We ran r2SCAN, with faces that a learned potential relaxed and DFT didn't on O20Ru8Sr (P-421m) and found that its E_f (5 nm NP, from slabs relaxed by MLIP, not DFT) is -1.089 eV atom⁻¹.